crystal; space group; theory; mean density of states in a window of roughly ±0.4 eV centred on E_F [states/eV per atom]; highest spin moment of any atom [μ_B]
CoPt6Si; P4/mmm; LDA; 1.085; 1.947